HSE06 + spin-orbit coupling predicts that In0.25Al0.75Sb/AlSb on In0.25Al0.75Sb(001) has a conduction band offset (AlSb relative to In₀.₂₅Al₀.₇₅Sb) of -0.115 eV, a valence band offset (In₀.₂₅Al₀.₇₅Sb relative to AlSb) of 0.068 eV, a theoretical Eg(In₀.₂₅Al₀.₇₅Sb) of 1.417 eV and a theoretical Eg(AlSb) of 1.371 eV.